MgZrIrIn (space group F-43m), +1.5% uniaxial strain along [110]
functional: DFT (PBEsol)
frequency of the lowest Γ-point optical mode (negative values denote imaginary frequencies): 124.9 1/cm

MgCdZn2O4 (space group R3m, rhombohedral)
functional: MACE-MPA-0 (machine-learned potential)
frequency of the lowest Γ-point optical mode (negative values denote imaginary frequencies): 46.53 1/cm

CdZn3Se2Te2 (space group Pm, monoclinic), (010) biaxial strain, ε_∥ = -3.6%, ε_⊥ = 0
functional: DFT (PBEsol)
frequency of the lowest Γ-point optical mode (negative values denote imaginary frequencies): 29.31 1/cm

HfTaNbC3 (space group P-3m1, trigonal)
functional: DFT (PBEsol)
frequency of the lowest Γ-point optical mode (negative values denote imaginary frequencies): 81.47 1/cm
phonon contribution to the basal-plane electrical resistivity at 300 K: 22.71 micro-ohm cm
ρ_c (phonon-limited, 300 K): 23.77 micro-ohm cm
dimensionless electron–phonon coupling λ_el-ph: 0.585
average distance an electron travels between collisions at 300 K: 5.283 nm

CoMoN2 (space group P63/mmc)
functional: r2SCAN meta-GGA
frequency of the lowest Γ-point optical mode (negative values denote imaginary frequencies): 88.14 1/cm

BaTl2Te4 (space group P4/nbm, tetragonal)
functional: DFT (PBEsol)
frequency of the lowest Γ-point optical mode (negative values denote imaginary frequencies): 14.45 1/cm

Cs2AgRhCl6 (space group P-3m1, trigonal)
functional: optB88-vdW
frequency of the lowest Γ-point optical mode (negative values denote imaginary frequencies): 41.82 1/cm

ZrTaSeTe3 (space group P3m1, trigonal)
functional: r2SCAN+D3(BJ)
frequency of the lowest Γ-point optical mode (negative values denote imaginary frequencies): 23.73 1/cm

Mg3ZnSe3Te (space group Pm, monoclinic)
functional: PET-OMat-S (machine-learned potential)
frequency of the lowest Γ-point optical mode (negative values denote imaginary frequencies): 46.18 1/cm

BeCd3TeS3 (space group R3m, rhombohedral), same cell size and shape as BeHg3TeS3
functional: GAM
remark: doubtful: this method may have relaxed the cell to another structure than the given one
frequency of the lowest Γ-point optical mode (negative values denote imaginary frequencies): 39.93 1/cm

L21 ScPd2In
functional: DFT (PBEsol)
frequency of the lowest Γ-point optical mode (negative values denote imaginary frequencies): 96.79 1/cm

ordered InAs0.8Sb0.2 (space group R3m, rhombohedral), same cell size and shape as In5P4Sb
functional: DFT (PBEsol)
frequency of the lowest Γ-point optical mode (negative values denote imaginary frequencies): 20.40 1/cm

PdIn (space group Pm-3m, cubic), biaxial ε_∥ = +2%, (111) plane
functional: r2SCAN meta-GGA
frequency of the lowest Γ-point optical mode (negative values denote imaginary frequencies): 118.8 1/cm

MgHg6Te7 (space group R3m, rhombohedral), uniaxially strained by -0.8% along [0001]
functional: r2SCAN meta-GGA
frequency of the lowest Γ-point optical mode (negative values denote imaginary frequencies): 12.97 1/cm

MnCo2Ga3 (space group P4/mmm, tetragonal), (110) biaxial strain, ε_∥ = -3.6%, ε_⊥ = 0
functional: DFT (PBEsol)
frequency of the lowest Γ-point optical mode (negative values denote imaginary frequencies): 125.0 1/cm

BaTiAs2O8 (space group C2/m)
functional: r2SCAN+D3(BJ)-ATM
frequency of the lowest Γ-point optical mode (negative values denote imaginary frequencies): 55.80 1/cm
mean high-frequency relative permittivity: 3.540
long-wavelength index of refraction (isotropic average): 1.881